Computed values

Formula & Space group & Theory & Cell volume per atom [Å³/atom] \\
\hline
Cu$_2$TeBr$_6$ & #148 & r2SCAN+D3(BJ) & 28 \\